Within DFT (r2SCAN), NiRh₃Ga intermetallic in #63 is found to have a number of 3d electrons per nickel atom in filled states of 8.7, an occupied Ni 3d band center relative to the Fermi level of -2.10 eV, a number of 4d electrons per rhodium atom in filled states of 8.3, an occupied Rh 4d band center relative to the Fermi level of -2.73 eV, a number of 4s electrons per gallium atom in filled states of 1.2 and an occupied Ga 4s band center relative to the Fermi level of -7.43 eV.

the chromium sulfide Cr₅S₈ in #12 was studied in DFT (r2SCAN), where its number of 3d electrons per chromium atom in filled states equals 4.7, its occupied Cr 3d band center relative to the Fermi level equals -2.42 eV, its number of 3p electrons per sulfur atom in filled states equals 4.6 and its occupied S 3p band center relative to the Fermi level equals -3.16 eV.

Within r2SCAN+U, the potassium nickel technetium oxide KNiTc₂O₈ in #12 is found to have a number of 2p electrons per oxygen atom in filled states of 4.8 and an occupied O 2p band center relative to the Fermi level of -5.34 eV.

Within r2SCAN+rVV10, OsBrCl₄ in #2 is found to have a number of 5d electrons per osmium atom in filled states of 5.9, a barycentre of the filled part of the Os 5d band referenced to the valence band edge E_v of -3.72 eV, a number of 4p electrons per bromine atom in filled states of 5.1, a barycentre of the filled part of the Br 4p band referenced to the valence band edge E_v of -2.22 eV, a number of 3p electrons per chlorine atom in filled states of 5.3 and a barycentre of the filled part of the Cl 3p band referenced to the valence band edge E_v of -2.63 eV.

Within DFT (r2SCAN), low-temperature monoclinic barium bismuthate in #14 is found to have a number of 2p electrons per oxygen atom in filled states of 5.1 and a barycentre of the filled part of the O 2p band referenced to the valence band edge E_v of -2.83 eV.

Within r2SCAN+rVV10, OsBr₂Cl₈ in #12 is found to have a number of 5d electrons per osmium atom in filled states of 5.8, an occupied Os 5d band center relative to the Fermi level of -3.83 eV, a number of 4p electrons per bromine atom in filled states of 4.7, an occupied Br 4p band center relative to the Fermi level of -2.67 eV, a number of 3p electrons per chlorine atom in filled states of 5.2 and an occupied Cl 3p band center relative to the Fermi level of -2.39 eV.

CuZrGeAs in #129 was studied in DFT (r2SCAN), where its number of 4p electrons per germanium atom in filled states equals 3.2, its occupied Ge 4p band center relative to the Fermi level equals -3.34 eV, its number of 4s electrons per arsenic atom in filled states equals 1.7, its occupied As 4s band center relative to the Fermi level equals -11.36 eV, its number of 4p electrons per arsenic atom in filled states equals 3.3 and its occupied As 4p band center relative to the Fermi level equals -4.11 eV.

caledonite Pb₅Cu₂(CO₃)(SO₄)₃(OH)₆ was studied in r2SCAN+U+rVV10, where its number of 1s electrons per hydrogen atom in filled states equals 0.3, its barycentre of the filled part of the H 1s band referenced to the valence band edge E_v equals -6.27 eV, its number of 2p electrons per carbon atom in filled states equals 1.4, its barycentre of the filled part of the C 2p band referenced to the valence band edge E_v equals -5.87 eV, its number of 3p electrons per sulfur atom in filled states equals 1.2 and its barycentre of the filled part of the S 3p band referenced to the valence band edge E_v equals -6.64 eV.

Within DFT (r2SCAN), MnRhCuGa intermetallic in #216 is found to have a number of 3d electrons per manganese atom in filled states of 5.5, an occupied Mn 3d band center relative to the Fermi level of -3.09 eV, a number of 4d electrons per rhodium atom in filled states of 8.5, an occupied Rh 4d band center relative to the Fermi level of -2.84 eV, a number of 3d electrons per copper atom in filled states of 9.7 and an occupied Cu 3d band center relative to the Fermi level of -3.43 eV.

Within DFT (r2SCAN), Ag5Au6In in Immm is found to have a number of 5p electrons per indium atom in filled states of 2.5 and an occupied In 5p band center relative to the Fermi level of -4.09 eV.

Within DFT (r2SCAN), SmCuPb intermetallic in #194 is found to have a number of 5d electrons per samarium atom in filled states of 2.1, an occupied Sm 5d band center relative to the Fermi level of -2.20 eV, a number of 3d electrons per copper atom in filled states of 9.7, an occupied Cu 3d band center relative to the Fermi level of -3.07 eV, a number of 6s electrons per lead atom in filled states of 1.5 and an occupied Pb 6s band center relative to the Fermi level of -9.28 eV.

the strontium indium phosphide Sr₃InP₃ in #62 was studied in r2SCAN+rVV10, where its number of 5s electrons per indium atom in filled states equals 1.1, its barycentre of the filled part of the In 5s band referenced to the valence band edge E_v equals -6.31 eV, its number of 5p electrons per indium atom in filled states equals 1.9, its number of 3p electrons per phosphorus atom in filled states equals 4.6 and its barycentre of the filled part of the P 3p band referenced to the valence band edge E_v equals -1.54 eV.

Within DFT (r2SCAN), Zr6ZnTe2 in P-62m is found to have a number of 4d electrons per zirconium atom in filled states of 3.3, an occupied Zr 4d band center relative to the Fermi level of -1.84 eV, a number of 3d electrons per zinc atom in filled states of 9.9, an occupied Zn 3d band center relative to the Fermi level of -7.40 eV, a number of 5s electrons per tellurium atom in filled states of 1.6 and an occupied Te 5s band center relative to the Fermi level of -13.30 eV.

the indium aluminum nitride InAl₇N₈ in #8 was studied in DFT (r2SCAN), where its number of 5s electrons per indium atom in filled states equals 0.7, its barycentre of the filled part of the In 5s band referenced to the valence band edge E_v equals -5.75 eV, its number of 5p electrons per indium atom in filled states equals 0.9, its barycentre of the filled part of the In 5p band referenced to the valence band edge E_v equals -2.49 eV, its number of 3p electrons per aluminum atom in filled states equals 0.8 and its barycentre of the filled part of the Al 3p band referenced to the valence band edge E_v equals -3.03 eV.

Within r2SCAN+rVV10, Sr₃AlBi₃ intermetallic in #64 is found to have a number of 3p electrons per aluminum atom in filled states of 2.1, a number of 6s electrons per bismuth atom in filled states of 1.7, a barycentre of the filled part of the Bi 6s band referenced to the valence band edge E_v of -10.36 eV, a number of 6p electrons per bismuth atom in filled states of 4.5 and a barycentre of the filled part of the Bi 6p band referenced to the valence band edge E_v of -1.60 eV.

Within r2SCAN+rVV10, C12H8CuN2O4 in Cc is found to have a number of 2p electrons per nitrogen atom in filled states of 3.6, a barycentre of the filled part of the N 2p band referenced to the valence band edge E_v of -5.31 eV, a number of 1s electrons per hydrogen atom in filled states of 0.7, a barycentre of the filled part of the H 1s band referenced to the valence band edge E_v of -6.39 eV, a number of 3d electrons per copper atom in filled states of 9.3 and a barycentre of the filled part of the Cu 3d band referenced to the valence band edge E_v of -2.00 eV.

Within DFT (r2SCAN), CrPd12Sb3 in P4/mmm is found to have a number of 5p electrons per antimony atom in filled states of 3.0 and an occupied Sb 5p band center relative to the Fermi level of -5.01 eV.

Rb₃KO₆ in #15 was studied in DFT (r2SCAN), where its number of 4p electrons per rubidium atom in filled states equals 6.0, its occupied Rb 4p band center relative to the Fermi level equals -11.23 eV, its number of 3p electrons per potassium atom in filled states equals 6.0, its occupied K 3p band center relative to the Fermi level equals -13.92 eV, its number of 2p electrons per oxygen atom in filled states equals 4.4 and its occupied O 2p band center relative to the Fermi level equals -4.11 eV.

Within DFT (r2SCAN), La3Pd4Si4 in Immm is found to have a number of 5d electrons per lanthanum atom in filled states of 2.1, an occupied La 5d band center relative to the Fermi level of -2.43 eV, a number of 4f electrons per lanthanum atom in filled states of 0.2, an occupied La 4f band center relative to the Fermi level of -1.88 eV, a number of 4d electrons per palladium atom in filled states of 9.2 and an occupied Pd 4d band center relative to the Fermi level of -3.67 eV.

the vanadium manganese gallium carbide V₂Mn₄Ga₃C₃ in #15 was studied in DFT (r2SCAN), where its number of 3d electrons per vanadium atom in filled states equals 3.9, its occupied V 3d band center relative to the Fermi level equals -2.72 eV, its number of 3d electrons per manganese atom in filled states equals 5.6, its occupied Mn 3d band center relative to the Fermi level equals -2.88 eV, its number of 4s electrons per gallium atom in filled states equals 1.2 and its occupied Ga 4s band center relative to the Fermi level equals -6.76 eV.

Within DFT (r2SCAN), Sc₃Mg₄Ag intermetallic in #123 is found to have a number of 3d electrons per scandium atom in filled states of 2.1, an occupied Sc 3d band center relative to the Fermi level of -0.88 eV, a number of 4d electrons per silver atom in filled states of 9.9 and an occupied Ag 4d band center relative to the Fermi level of -5.17 eV.

Y₆Ge₂Te₃Se in #12 was studied in r2SCAN+rVV10, where its number of 5s electrons per tellurium atom in filled states equals 1.6, its occupied Te 5s band center relative to the Fermi level equals -12.44 eV, its number of 5p electrons per tellurium atom in filled states equals 4.6, its occupied Te 5p band center relative to the Fermi level equals -4.08 eV, its number of 4p electrons per selenium atom in filled states equals 4.6 and its occupied Se 4p band center relative to the Fermi level equals -4.97 eV.

Within DFT (r2SCAN), CrFeIr₆ intermetallic in #123 is found to have a number of 3d electrons per chromium atom in filled states of 5.0, an occupied Cr 3d band center relative to the Fermi level of -2.54 eV, a number of 3d electrons per iron atom in filled states of 6.5, an occupied Fe 3d band center relative to the Fermi level of -3.56 eV, a number of 5d electrons per iridium atom in filled states of 7.9 and an occupied Ir 5d band center relative to the Fermi level of -3.63 eV.

AsPO₄ in #62 was studied in r2SCAN+rVV10, where its number of 4s electrons per arsenic atom in filled states equals 1.5, its barycentre of the filled part of the As 4s band referenced to the valence band edge E_v equals -6.57 eV, its number of 4p electrons per arsenic atom in filled states equals 1.6, its barycentre of the filled part of the As 4p band referenced to the valence band edge E_v equals -4.15 eV, its number of 3p electrons per phosphorus atom in filled states equals 1.1 and its barycentre of the filled part of the P 3p band referenced to the valence band edge E_v equals -5.31 eV.

Within DFT (r2SCAN), Sc2AuZn16 in R3m is found to have a number of 3d electrons per scandium atom in filled states of 2.3, an occupied Sc 3d band center relative to the Fermi level of -1.60 eV, a number of 5d electrons per gold atom in filled states of 9.8, an occupied Au 5d band center relative to the Fermi level of -5.17 eV, a number of 3d electrons per zinc atom in filled states of 10 and an occupied Zn 3d band center relative to the Fermi level of -7.86 eV.

Ta₂RuRh intermetallic in #12 was studied in DFT (r2SCAN), where its number of 5d electrons per tantalum atom in filled states equals 3.8, its occupied Ta 5d band center relative to the Fermi level equals -2.90 eV, its number of 4d electrons per ruthenium atom in filled states equals 7.3, its occupied Ru 4d band center relative to the Fermi level equals -3.06 eV, its number of 4d electrons per rhodium atom in filled states equals 8.2 and its occupied Rh 4d band center relative to the Fermi level equals -3.22 eV.

C₁₁H₁₃Cl₂N₃OPt in #2 was studied in r2SCAN+rVV10, where its number of 2p electrons per nitrogen atom in filled states equals 3.3, its barycentre of the filled part of the N 2p band referenced to the valence band edge E_v equals -6.18 eV, its number of 1s electrons per hydrogen atom in filled states equals 0.6, its barycentre of the filled part of the H 1s band referenced to the valence band edge E_v equals -5.95 eV, its number of 5d electrons per platinum atom in filled states equals 8.4 and its barycentre of the filled part of the Pt 5d band referenced to the valence band edge E_v equals -1.85 eV.

Within r2SCAN+rVV10, the francium aluminum chloride FrAlCl₄ in #62 is found to have a number of 3p electrons per aluminum atom in filled states of 1.5, a number of 3p electrons per chlorine atom in filled states of 5.5 and a barycentre of the filled part of the Cl 3p band referenced to the valence band edge E_v of -1.10 eV.

Within DFT (r2SCAN), La2Pd9Bi in P4/mmm is found to have a number of 6s electrons per bismuth atom in filled states of 1.7, an occupied Bi 6s band center relative to the Fermi level of -11.42 eV, a number of 6p electrons per bismuth atom in filled states of 2.9 and an occupied Bi 6p band center relative to the Fermi level of -4.65 eV.

Within DFT (r2SCAN), the zirconium carbide Zr₃C₂ in #70 is found to have a number of 4d electrons per zirconium atom in filled states of 2.8, a number of 2p electrons per carbon atom in filled states of 3.3 and an occupied C 2p band center relative to the Fermi level of -2.97 eV.

Within DFT (r2SCAN), cesium beryllium phosphate in #62 is found to have a number of 5p electrons per cesium atom in filled states of 5.9, a barycentre of the filled part of the Cs 5p band referenced to the valence band edge E_v of -6.30 eV, a number of 3p electrons per phosphorus atom in filled states of 1.1, a barycentre of the filled part of the P 3p band referenced to the valence band edge E_v of -5.42 eV, a number of 2p electrons per oxygen atom in filled states of 5.1 and a barycentre of the filled part of the O 2p band referenced to the valence band edge E_v of -2.88 eV.

MoRhPd₂ intermetallic in #99 was studied in DFT (r2SCAN), where its number of 4d electrons per molybdenum atom in filled states equals 5.0, its occupied Mo 4d band center relative to the Fermi level equals -2.98 eV, its number of 4d electrons per rhodium atom in filled states equals 8.2, its occupied Rh 4d band center relative to the Fermi level equals -3.03 eV, its number of 4d electrons per palladium atom in filled states equals 9.2 and its occupied Pd 4d band center relative to the Fermi level equals -2.98 eV.